Formula, Space group, Case, Method, Remark, Result
an extra W atom in amorphous HfO2, -, "charge +5, mean over cells", PBEsol on r2SCAN geometries, not checked against measurements; a learned potential made the glass; a saddle is unconfirmed; a lower path may be missing, barrier to migrate 10 Å from its lowest site 6.24 eV
zinc blende indium phosphide, "F4̄3m, No. 216", "(P(In) + P(In)) complex, charge +2, atom: In with 4 P at 2.53 to 2.65 Å, 4.1 Å from the defect", HSE06 ΔSCF on r2SCAN geometries, "such values missed their lab check, which had only other elements; one k-point can split like atoms by about 0.3 eV", core-level In 3d binding-energy shift (relative to the perfect crystal) 0.74 eV
reaction of adsorbed SiCH₃ with adsorbed H to give adsorbed CH₄ and adsorbed Si on the (110) surface of CoSi₂ terminated by both Co and Si, -, -, harmonic transition-state theory on optB88-vdW//rev-vdW-DF2, the same calculation in rev-vdW-DF2 missed its lab check on barriers, "log10 of the forward rate constant in s⁻¹ (200 °C, per site at unit coverages) -9.6; log10 of the forward rate constant in s⁻¹ (300 °C, per site at unit coverages) -5.6; log10 of the forward rate constant in s⁻¹ (400 °C, per site at unit coverages) -2.8; log10 of the backward rate constant in s⁻¹ (300 °C, per site at unit coverages) -3.7"
zinc blende SiGe, -, "Crᵢ center, an ordered alloy, charge +1, spin 5/2, about Td symmetry, nucleus: Si with 4 Ge at 2.39 to 2.47 Å and 1 Cr at 2.51 Å, 2.51 Å from the atom with the most spin, mean of 4 alike", r2SCAN on HSE06 geometries, the isotropic part lacks core polarization, isotropic ²⁹Si hyperfine coupling a 6.94 MHz; axial ²⁹Si hyperfine coupling b (A∥ = a + 2b) 0.59 MHz
neutral Ge–Si bond hydrolysis in GeH₂F–SiH₃ (SiGe cluster model) in water, -, "3 additional explicit water molecules, pure water, associative pathway, not the lowest one found", ωB97M-V/C-PCM//B3LYP-D4, "this method missed its lab check; rough, as a constrained structure stands in for a saddle; ωB97M-V's barriers for Ge and SiGe are far above those from measured etch rates", Gibbs energy barrier at 25 °C (largest rise from the reactants or any minimum reached first) 181.9 kJ/mol
bond-breaking step MoOCl₃* → MoOCl₂* + chlorine adatom on molybdenum (110) with a preadsorbed NH density of 10.7 nm⁻², -, 1.12 nm² surface supercell, rev-vdW-DF2, "the layer rearranges into a higher form than its reference, and a lower one may exist", Mo-Cl distance in the transition state (breaking bond) 3.50 Å; magnitude of the transition state's imaginary frequency (rigid slab) 33 cm-1; net Bader charge on the adsorbate in the transition state -1.78 e; zero-point correction to the forward barrier -0.01 eV
tetragonal SrTiO3, I4/mcm, "Tc on Ti's site, charge +1, spin 1, about C1 symmetry, nucleus: Tc with 6 O at 1.89 to 2.01 Å, part of the defect and with the most spin", PBEsol on HSE06 geometries, some of the distortion may be the host's own, net spin on the atom (in its Voronoi cell) 1.196 electrons
the reaction Ni(cyclo[C(CHCH3)CHCHCHCH])(EtCp)* → Ni(EtCp)* + cyclo[C(CHCH3)CHCHCHCH]* on Al-terminated Ni2Al3(10-11), -, -, harmonic transition-state theory on rev-vdW-DF2, this method missed its lab check on barriers, "log10 of the forward rate constant in s⁻¹ (200 °C) 9.6; log10 of the forward rate constant in s⁻¹ (300 °C) 10.1; log10 of the forward rate constant in s⁻¹ (400 °C) 10.5; log10 of the backward rate constant in s⁻¹ (300 °C, per site at unit coverages) 2.5"
second intermediate in the aqueous cleavage of the Si-O bond of Si(CH3)(OH)2-OSi(OH)3 (a cluster model of a low-k organosilicate) by H3PO4 with H3O⁺, -, "3 further explicit waters, etchant at 1 mol/L, its parts already together, associative path; at this point: adduct", ωB97M-V/SMD//B3LYP-D4, -, Si-O Wiberg bond order (bond to the leaving group) 0.36; intrinsic atomic orbital charge on the central Si 1.79 e; intrinsic atomic orbital charge on the leaving O -0.86 e
excess helium atom in a-Ti₃₅Si₂₂N₄₃, -, "one supercell, rate-limiting saddle of the lowest-barrier percolating path, Ti at 1.93 and 2.21 Å and N at 2.25 Å nearby, without ZPE", r²SCAN, "not checked against measurements; a lowest site has an imaginary mode, so a lower one may exist; for H in metallic glasses such barriers are mostly above the measured ones; a learned potential made the glass", activation energy of diffusion 2.53 eV
a single W adatom on Al(111) with W in a quarter of its top layer, -, -, r2SCAN+rVV10, the added element's arrangement is assumed, distance to the nearest Al atom (at the easiest hop's saddle) 2.37 Å; height above the clean surface's outermost atom (at the easiest hop's saddle) 1.13 Å; magnitude of its Hirshfeld spin moment (at the easiest hop's saddle) 1.24 μB
"H/Ru(0001) (1 ML, fcc hollow)", -, "Al atom (bonded to 3 N, and to Ru of the surface) of intact adsorbed Al(NMe2)3, at a coverage of 0.99/nm²", PBEsol ΔSCF on r2SCAN+rVV10 geometries, not checked against measurements; a bond of the surface opens, "core-level Al 2p3/2 binding-energy shift (relative to Al bonded to 3 N in gaseous Al(NMe2)3, after adding the adsorbate-free surface's work function) -0.80 eV"
Σ3 (112)[11̄0] symmetric tilt grain boundary in L1₂ Al₃Sc with Cu at the Sc site, -, 1.22 solute atoms/nm², r2SCAN + Landauer transport, this method missed its lab check on pure metals' clean boundaries; the solute changed the boundary's structure; may not be converged, specific resistance added to the clean boundary's -0.080 fΩ m²; specific resistance 1.70 fΩ m²; mean electron reflection probability 48.9 %; Landauer conductance per area 0.2871 ×10¹⁵ S/m²
a-In–Ga–Zn–O with cation ratio In:Ga:Zn = 3:1:1, -, "Ga atom (bonded to 5 O; 3.72 Å from the defect) at interstitial H (charge -1; as a hydroxyl; nearest metals Ga at 2.5 Å, In at 2.6 Å, In at 2.7 Å, Zn at 2.8 Å and In at 2.8 Å)", r²SCAN, "such values missed their lab check; a learned potential made the glass; it may ionize in a larger cell; metals trap two of the electrons, and in HSE06 such forms are almost never as stable as charge +1", quadrupole coupling C_Q of ⁷¹Ga -22.5 MHz; field-gradient asymmetry η 0.66
polar orthorhombic (Pca21) ZrO2 with Sn on 6.25% of the cation sites, -, "(001) film at 0% biaxial strain, one quasi-random Zr30Sn2O64 cell", LDA, not checked against measurements, mean static permittivity (at fixed strain) 24.3; static permittivity normal to the film (at fixed strain) 26.0; mean optical permittivity 5.48; static permittivity along the long axis a (at fixed strain) 20.8; static permittivity along b (at fixed strain) 26.2; static permittivity along the polar axis c (at fixed strain) 26.0
antipolar orthorhombic (Pbca) ZrO2 with La on 6.25% of the cation sites and compensating vacancies on 1.56% of the O sites, -, "clamped to the polar phase's (111) plane at -1% biaxial strain, in its own lowest orientation, one quasi-random Zr30La2O63 cell", HSE06 on r2SCAN+rVV10 geometries, not checked against measurements, calculated band gap (counting any defect levels) 4.95 eV
B1 magnesium oxide, -, "(Li(Mg) + Sc(Mg)) complex, charge +1, spin 1/2, about Cs symmetry, nucleus: Li with 6 O at 1.95 to 2.32 Å, part of the defect, 2.32 Å from the atom with the most spin", DD-PBE0 on HSE06 geometries, "HSE06, which gave the structure, may spread the hole too far", isotropic ⁷Li hyperfine coupling a -5.55 MHz; axial ⁷Li hyperfine coupling b (A∥ = a + 2b) 2.23 MHz; quadrupole coupling eQVzz/h of ⁷Li -0.07 MHz; net spin on the atom (in its Voronoi cell) 0.001 electrons
Al₂O₃ layer on the (001) surface of silicon, -, Al atom (bonded to 4 O at 1.69 to 1.82 Å; 3.3 Å from the defect's centre; 2.7 Å into the amorphous Al2O3 from the interface) at a Si dangling bond (backed by two Si and one O) with P in place of the Si (charge 0; 0.5 Å into the Si from the interface) in a stack, HSE06, one small model of the interface, intrinsic-atomic-orbital (IAO) charge of Al (ground state) 1.31 e
the aqueous oxidation of the Ge-Ge bond of Ge(GeH3)3-GeH3 (a cluster model of germanium) by H2O2, -, "3 further explicit waters, etchant at 1 mol/L, one-step oxidation", ωB97M-V/SMD//B3LYP-D4, this method missed its lab check; the change with temperature is unreliable; ωB97M-V's barriers for Ge and SiGe are far above those from measured etch rates, "log10 of the Eyring rate per bond in s⁻¹ (80 °C, 1 mol/L of etchant) -14.5"
reaction Rh(hfac)(CO)2* → Rh(CF3C(O)CC(CF3)O)(CO)2* + H* on Rh(211) precovered with 1.1 hfac per nm², -, "1.78 nm² cell, hfac: hexafluoroacetylacetonate", r2SCAN+rVV10//rev-vdW-DF2, "the same calculation in rev-vdW-DF2 missed its lab check on clean surfaces' barriers; a lower path, on which other bonds change too, may exist; the slab's lower magnetic state isn't used; it binds differently on the clean surface", "energy of the transition state less that on the clean surface, both relative to the gas 0.92 eV"
α-alumina, "R3̄c, No. 167", "(Zr(Al) + Zr(Al)) complex, charge +1, spin 1/2, about D3 symmetry, nucleus: Al with 6 O at 1.81 to 2.00 Å, 2.93 Å from the atom with the most spin, mean of 6 alike", HSE06, the isotropic part lacks core polarization, isotropic ²⁷Al hyperfine coupling a 2.98 MHz; axial ²⁷Al hyperfine coupling b (A∥ = a + 2b) 0.40 MHz
an O vacancy near the interface of GeO2 on Ge(001), -, "0.4 Å into the amorphous GeO2 from interface 1, at a site bonded to 2 Ge", HSE06, one site in one model; shallow levels aren't counted, stable charge across the gap of Ge 0.00 e
interstitial H in amorphous In-Hf oxide (In:Hf = 5:1), -, 155-atom sample no. 3, HSE06 + transition-state theory with r2SCAN prefactors, "a learned potential made the glass; the activation energy is too high, to judge by measurements on In-Ga-Zn oxides", "log10 of the defect's diffusivity in cm²/s (charge +1, at 100 °C) -16.9; log10 of the defect's diffusivity in cm²/s (charge +1, at 200 °C) -13.6; log10 of the defect's diffusivity in cm²/s (charge +1, at 300 °C) -11.5; log10 of the defect's diffusivity in cm²/s (charge +1, at 400 °C) -10.0"
lattice diffusion of Zr in Cu, -, -, RPBE, the same calculation in r2SCAN missed its lab check, activation energy including any defect formation 1.39 eV